Computed values

Compound  Space group  Method  Result  measured
orthorhombic N6Ta3Y  Cmcm  DFT (r2SCAN)  density 9.69 g/cm³; energy above competing phases 36 meV/atom; cohesive energy 7.07 eV/atom  -
rhombohedral FeS3V  R3c  DFT (r2SCAN)  density 3.94 g/cm³; energy above competing phases 81 meV/atom; cohesive energy 4.44 eV/atom; states at Fermi level 0.14 per eV per atom  -
Ba2Mg3O5  Pmmn  DFT (r2SCAN)  density 5.08 g/cm³; energy above competing phases 42 meV/atom; cohesive energy 5.19 eV/atom  -
hexagonal Mo3C2H  P6_3/mmc  DFT (PBEsol)  density 8.97 g/cm³; energy above competing phases 22 meV/atom; states at Fermi level 0.43 per eV per atom  -
hexagonal C6CrGa5Nb12  P-62m  DFT (r2SCAN)  density 7.55 g/cm³; energy above competing phases 67 meV/atom; cohesive energy 6.37 eV/atom; states at Fermi level 0.47 per eV per atom  -
rhombohedral InLi4O2  R-3m  DFT (r2SCAN)  density 3.55 g/cm³; energy above competing phases 128 meV/atom; cohesive energy 3.63 eV/atom; states at Fermi level 0.11 per eV per atom  -
SbSI  P3m1  optB86b-vdW  density 5.04 g/cm³; energy above competing phases 67 meV/atom  SbSI (phase not stated): density = 5.23 g/cm³
trigonal Br3Mg2PSn  P-3m1  r2SCAN+rVV10  density 4.17 g/cm³; energy above competing phases 29 meV/atom; cohesive energy 3.34 eV/atom; states at Fermi level 0.05 per eV per atom  -